Calculated properties

gaseous Zn(NCO)2⁻ (doublet, anion of: bis(isocyanato)zinc) was studied in ωB97X-D3(BJ), where its Zn-N distance (center to ligand) equals 1.954 Å and its N-Zn-N angle equals 114 degrees.
Within ωB97X-D3(BJ), the gas-phase protolysis ZnCl2 + HN(CH3)2 → Zn(N(CH3)2)Cl + HCl is found to have a Zn-N distance (new bond in the first product) of 1.80 Å, a Zn-N Mayer bond order (new bond in the first product) of 1.05, a Hirshfeld charge on the Zn in the first product of 0.55 e, a H-Cl distance (new bond in the second product) of 1.28 Å and a H-Cl Mayer bond order (new bond in the second product) of 0.99.
Within ωB97X-D3(BJ), the gas-phase ligand exchange Zn(CH3)2 + SiH3N(CH3)2 → Zn(N(CH3)2)(CH3) + SiH3CH3 is found to have a Zn-N distance (new bond in the first product) of 1.82 Å, a Zn-N Mayer bond order (new bond in the first product) of 0.97, a Hirshfeld charge on the Zn in the first product of 0.50 e, a Si-C distance (new bond in the second product) of 1.87 Å, a Si-C Mayer bond order (new bond in the second product) of 1.10 and a Hirshfeld charge on the Si in the second product of 0.31 e.
Within ωB97X-D3(BJ), gaseous Zn(NEtMe)2 (name: bis(ethylmethylamido)zinc) is found to have a Zn-N distance (center to ligand) of 1.809 Å and a N-Zn-N angle of 179 degrees.
the transition state of the gas-phase ligand exchange Si(CH3)3(N(CH3)2) + Zn(C2H5)2 → Si(CH2CH3)(CH3)3 + Zn(N(CH3)2)(C2H5) (singlet pathway) was studied in ωB97X-D3(BJ), where its Zn-N distance (forming bond) equals 1.97 Å and its Zn-N Mayer bond order (forming bond) equals 0.52.
Within ωB97X-D3(BJ), gaseous Zn(NH2)⁺ (singlet, cation of: amidozinc) is found to have a Zn-N distance of 1.827 Å.